{"compound": "ZrN", "space_group": "P6_3/mmc", "system": "neutral v_N center, 36-site supercell", "method": "DFT (r2SCAN)", "density of states within about 0.4 eV of the Fermi level [states/eV per atom]": 0.281}
{"compound": "WTiSi2", "space_group": "Pmm2", "method": "DFT (PBE)", "density of states within about 0.4 eV of the Fermi level [states/eV per atom]": 0.427}
{"compound": "Nb2WMoO8", "space_group": "Pmmm", "system": "As_O center (next to 1 Nb and 2 W), 4.17% As-doped", "method": "DFT (PBE)", "density of states within about 0.4 eV of the Fermi level [states/eV per atom]": 0.466}
{"compound": "CSi7", "space_group": "R3", "system": "As_Si center (site 3 of 3), on 1 of 28 sublattice sites", "method": "GFN1-xTB (tight binding)", "density of states within about 0.4 eV of the Fermi level [states/eV per atom]": 0.256}
{"compound": "Sn2SSeTe2", "space_group": "P3m1", "system": "neutral v_Te center (site 2 of 2), 24-site supercell", "method": "PBE+D3(BJ)", "density of states within about 0.4 eV of the Fermi level [states/eV per atom]": 0.385}
{"compound": "rutile-type IrO2", "system": "neutral v_Ir center, 24-site supercell", "method": "DFT (LDA)", "density of states within about 0.4 eV of the Fermi level [states/eV per atom]": 0.542}
{"compound": "PdZnAl4", "space_group": "I422", "system": "Sn substituting for Zn, 1 in 4", "method": "DFT (PBE)", "density of states within about 0.4 eV of the Fermi level [states/eV per atom]": 0.323}
{"compound": "SnGeSe4", "space_group": "P2/m", "system": "P substituting for Se (next to 2 Ge and 1 Sn), 1 in 16", "method": "rev-vdW-DF2", "density of states within about 0.4 eV of the Fermi level [states/eV per atom]": 0.405}
{"compound": "TaCo2", "space_group": "R-3m", "system": "neutral Ta_Co center (site 1 of 2), 24-atom simulation cell, +1% equibiaxial strain parallel to (111)", "method": "DFT (PBEsol)", "density of states within about 0.4 eV of the Fermi level [states/eV per atom]": 1.307}
{"compound": "HfZrN2", "space_group": "P4/mmm", "method": "WC", "density of states within about 0.4 eV of the Fermi level [states/eV per atom]": 0.323}
{"compound": "C54 TiSi2", "space_group": "Fddd", "system": "neutral v_Ti center, 36-site supercell", "method": "DFT (LDA)", "density of states within about 0.4 eV of the Fermi level [states/eV per atom]": 0.412}
{"compound": "Nb3Te4", "space_group": "P6_3/m", "method": "DFT (LDA)", "density of states within about 0.4 eV of the Fermi level [states/eV per atom]": 0.451}
{"compound": "TiTaSi4", "space_group": "C2/m", "method": "DFT (PBEsol)", "density of states within about 0.4 eV of the Fermi level [states/eV per atom]": 0.410}
{"compound": "Si2CGe", "space_group": "P-4m2", "system": "neutral C vacancy, 32-atom cell", "method": "GFN1-xTB (tight binding)", "density of states within about 0.4 eV of the Fermi level [states/eV per atom]": 0.271}
{"compound": "Li2CuSn", "space_group": "F-43m", "system": "Ni_Cu center, 25% Ni-doped", "method": "DFT (PBEsol)", "remark": "doubtful", "density of states within about 0.4 eV of the Fermi level [states/eV per atom]": 0.341}
{"compound": "hcp Li", "space_group": "P6_3/mmc", "system": "neutral v_Li center, 48-site supercell", "method": "optB88-vdW", "density of states within about 0.4 eV of the Fermi level [states/eV per atom]": 0.430}
{"compound": "CaZrPt6", "space_group": "P4/mmm", "system": "neutral Pt vacancy (next to 8 Pt and 4 Zr), 32-atom cell", "method": "DFT (PBE)", "remark": "doubtful", "density of states within about 0.4 eV of the Fermi level [states/eV per atom]": 0.613}
{"compound": "In4Sn3Pb", "space_group": "I-42m", "method": "DFT (PBE)", "density of states within about 0.4 eV of the Fermi level [states/eV per atom]": 0.546}
{"compound": "In2PSb", "space_group": "R3m", "system": "neutral v_Sb center, 28-site supercell", "method": "DFT (PBEsol)", "density of states within about 0.4 eV of the Fermi level [states/eV per atom]": 0.144}
{"compound": "Hf2S2SeTe", "space_group": "P3m1", "method": "rVV10", "remark": "doubtful: the average over energy may be far from the value at the Fermi level itself, and can even change the other way", "density of states within about 0.4 eV of the Fermi level [states/eV per atom]": 0.247}
{"compound": "CsCl-type IrAl", "system": "Fe_Al center, on 1 of 16 sublattice sites", "method": "SCAN", "remark": "doubtful", "density of states within about 0.4 eV of the Fermi level [states/eV per atom]": 0.224, "spin polarisation near the Fermi level [%]": -20.78}
{"compound": "(11-20)-oriented NiAs-type TiAs surface", "system": "film thickness 3.6 Å", "method": "DFT (LDA)", "density of states within about 0.4 eV of the Fermi level [states/eV per atom]": 0.698}
{"compound": "TiAl", "space_group": "P-6m2", "system": "neutral v_Ti center, 36-site supercell", "method": "revTPSS", "density of states within about 0.4 eV of the Fermi level [states/eV per atom]": 1.018}
{"compound": "thiospinel Co3S4", "method": "DFT (r2SCAN)", "density of states within about 0.4 eV of the Fermi level [states/eV per atom]": 0.648}
{"compound": "Pb3Ge8C", "space_group": "Pm", "system": "P_Ge center (site 7 of 8), 12.5% P-doped", "method": "DFT (r2SCAN)", "density of states within about 0.4 eV of the Fermi level [states/eV per atom]": 0.315}
{"compound": "AuAg12In3", "space_group": "Pmmm", "system": "Cd_Ag center (site 5 of 5), 8.33% Cd-doped", "method": "DFT (r2SCAN)", "density of states within about 0.4 eV of the Fermi level [states/eV per atom]": 0.280}
{"compound": "CdSn5O6", "space_group": "Pmm2", "method": "r2SCAN+D3(BJ)", "density of states within about 0.4 eV of the Fermi level [states/eV per atom]": 0.109}
{"compound": "Ta2NbN3", "space_group": "P3", "method": "DFT (PBE)", "density of states within about 0.4 eV of the Fermi level [states/eV per atom]": 0.114}
{"compound": "Ni3Te4", "space_group": "C2/m", "method": "DFT (PBE)", "density of states within about 0.4 eV of the Fermi level [states/eV per atom]": 0.587}
{"compound": "Mo3ReS8", "space_group": "Pmm2", "system": "neutral S vacancy (site 4 of 4), 24-atom cell", "method": "optB88-vdW", "density of states within about 0.4 eV of the Fermi level [states/eV per atom]": 0.238}
{"compound": "Ba2NbRuO6", "space_group": "Fm-3m", "method": "DFT (PBE)", "remark": "doubtful", "density of states within about 0.4 eV of the Fermi level [states/eV per atom]": 0.308, "spin polarisation near the Fermi level [%]": -61.29}
{"compound": "MoSi4C5", "space_group": "P3m1", "system": "N_C center (site 3 of 5), on 1 of 20 sublattice sites", "method": "DFT (r2SCAN)", "density of states within about 0.4 eV of the Fermi level [states/eV per atom]": 0.229}